ordered Sr0.5Ca0.5TiO3 [Cmcm] (-1% biaxial strain in the (001) plane) was studied in PBEsol, where its average volume per atom equals 11.4 Å³ per atom.
Cd2ZnS2Se [Imm2] was studied in Stillinger-Weber (force field), where its average volume per atom equals 24.1 Å³ per atom.
Hf3MoC4 [R-3m] (+2.25% biaxial strain in the (0001) plane) was studied in PET-MAD-S 1.6 (machine-learned potential), where its average volume per atom equals 12.2 Å³ per atom.
ZrTaGe2 [Pmm2] (at 2.5 GPa) was studied in PBE, where its average volume per atom equals 18.1 Å³ per atom.